Calculated properties

am-Al2O3 with a surface OH concentration of 7.2 per nm², F atom (bonded to Al of the surface) of reacted HF (split into F (on Al) and H (on O)), adsorbed at a surface density of 0.90 × 10¹⁴ per cm²
functional: r2SCAN ΔSCF on r2SCAN+rVV10 geometries
remark: its lab check passed, but had no case like this; one small patch, and a learned potential made the glass; the surface is metastable, as it has a lower form; other products may be lower
F 1s core ionization energy (relative to the vacuum level of the surface with no adsorbate, calibrated using one experimental peak): 689.92 eV